Simulation summary

## Al₂TiBr₈ (aluminum titanium bromide) (Pnnm, #58)
r2SCAN+U+rVV10 results
magnetic transition temperature (MFA): 6.0 K
Curie–Weiss temperature: -5.7 K
magnon band width: 1.6 meV
maximum spin wave speed c_max: 1.5 km/s

## ZnNiVO₄ (zinc nickel vanadium oxide) (Imma, #74)
r2SCAN+U results
average volume of zinc atoms by Bader partitioning: 10.6 Å^3
average volume of nickel atoms by Bader partitioning: 8.6 Å^3
average volume of vanadium atoms by Bader partitioning: 6.8 Å^3
average volume of oxygen atoms by Bader partitioning: 11.7 Å^3

## La₆As₅S (C2/m, #12)
r2SCAN+rVV10 results
elastic constant C46: 20.0 GPa

## intermetallic NbFeIr₂ (P4/mmm, #123)
DFT (r2SCAN) results
compression modulus: 266 GPa

## Ca3LaSn12 (P4/mmm)
DFT (r2SCAN) results
Vzz at the La nucleus: 0.74 ×10²¹ V/m²
quadrupole asymmetry parameter for lanthanum: 0.00
magnitude of e²qQ/h at the La site: 3.67 MHz
max. NQR freq. (La): 0.785 MHz

## FrVI₃ (francium vanadium iodide) (P6₃/mmc, #194)
r2SCAN+U+rVV10 results
basal-plane hole effective mass: 7.9 m_0
mh* (∥ c): 2.7 m_0

## EuCrF₆ (europium chromium fluoride) (Fm-3m, #225)
r2SCAN+U results
distance between the nearest chromium and fluorine atoms: 1.90 Å
distance between the nearest europium and fluorine atoms: 2.23 Å

## intermetallic CaYAl (P6₃/mmc, #194)
DFT (r2SCAN) results
spectral width of the hyperbolic regime: 0.00 eV
interband ε2 averaged over 800–2500 nm: 33